- corundum (Al2O3), Hf on the Al site next to F on the O site, charge state -2: DFT-r2SCAN mean Bader charge on 2 O atoms at 2.7 Å from the defect centre -1.67 e, Bader charge of one Al atom 2.7 Å from the defect center 2.52 e, net Bader charge of one oxygen atom located 3.0 Å from the center of the defect, for the lower-valued of 2 kinds of site there -1.67 e, net Bader charge of one oxygen atom located 3.0 Å from the center of the defect, for the higher-valued of 2 kinds of site there -1.59 e, Bader charge of one O atom 3.1 Å from the defect center -1.70 e, mean Bader charge on 2 O atoms at 3.2 Å from the defect centre -1.70 e
- fluorinated m-HfO2(-111) slab with 18.3 F atoms per nm² of surface, surface O atom (bonded to 3 Hf; 3.3 Å below the adsorbate-free surface's top heavy atom; one of 3 alike) beside intact adsorbed ZrCp(NMe2)3, adsorbed at an areal density of 0.76/nm²: r2SCAN on r2SCAN+rVV10 geometries (remark: the surface is metastable, as it has a lower form; partly dissociated, with a bond stretched by over 18%; a bond of the surface opens) ground-state partial charge on O from Bader analysis -1.29 e, Bader charge on core-ionised O, counting the hole's positive charge -0.78 e, spread of the O 1s initial-state shifts across like atoms (highest minus lowest) 0.34 eV
- β-Ga2O3, Ti on the Ga site next to Al on the Ga site, q = +1, 6-fold coordinated Ga site, host Ga–O bond lengths 1.94–2.07 Å: DFT-r2SCAN net Bader charge of one oxygen atom located 3.2 Å from the center of the defect, for the lower-valued of 2 kinds of site there -1.40 e, net Bader charge of one oxygen atom located 3.2 Å from the center of the defect, for the higher-valued of 2 kinds of site there -1.23 e, net Bader charge of one oxygen atom located 3.3 Å from the center of the defect, for the lower-valued of 2 kinds of site there -1.39 e, net Bader charge of one oxygen atom located 3.3 Å from the center of the defect, for the higher-valued of 2 kinds of site there -1.30 e, Bader charge of one Ga atom 4.1 Å from the defect center 2.00 e, Bader charge of one Ga atom 4.3 Å from the defect center 1.92 e
- monoclinic ZrO2 (#14), missing O atom next to Ca on the Zr site, q = -2, 3-fold coordinated O site, host O–Zr bond lengths 2.05–2.16 Å: DFT-r2SCAN (remark: the vacancy's electrons may be shared out unevenly) Bader charge of one O atom 2.3 Å from the defect center -1.38 e, mean Bader charge on 2 O atoms at 2.4 Å from the defect centre -1.31 e, Bader charge of one Zr atom 2.7 Å from the defect center 2.15 e, Bader charge of one O atom 2.7 Å from the defect center -1.36 e, Bader charge of one O atom 2.9 Å from the defect center -1.35 e, Bader charge of one Zr atom 2.9 Å from the defect center 2.07 e